First-principles data

According to HSE06 on r²SCAN geometries, an H atom (neighbours Ga at 1.66 Å (which has 2 O), In at 2.06 Å (4 O); nearest O at 2.54 and 2.75 Å) at an O vacancy holding one H (charge 0; as H on metal; the missing O was bonded to 1 In, 1 Ga and 1 Zn; nearest metals Ga at 1.3 Å, Zn at 2.2 Å, In at 2.3 Å, In at 3.1 Å and Ga at 3.5 Å) in a-InGaZnO4 cooled at a rate of 270 × 10¹² K/s (remark: not checked against measurements; a learned potential made the glass; it may ionize in a larger cell; this form is never the stable one in HSE06) has an A_iso(¹H) of 205 MHz, an A_min(¹H) (hyperfine principal value of smallest magnitude) of 201 MHz, an intermediate-magnitude principal value of the ¹H hyperfine tensor of 204 MHz and a ¹H hyperfine coupling tensor principal component (largest in magnitude) of 211 MHz.